Simulation summary

Formula  Case  Method  Remark  NQCC C_Q for ¹⁷O [MHz]  Quadrupole asymmetry parameter η
amorphous InGaZnO4 of low density (5.53 g/cm³)  O atom (bonded to 4 In; 3.05 Å from the defect) at an O vacancy holding one H (charge -1; as H on metal; the missing O was bonded to 2 In, 1 Ga and 1 Zn; nearest metals Zn at 1.9 Å, Ga at 2.0 Å, In at 2.6 Å, In at 2.8 Å and Ga at 3.2 Å)  r2SCAN  such values missed their lab check; a learned potential made the glass; metals trap two of the electrons, and in HSE06 such forms are almost never as stable as charge +1  1.87  0.44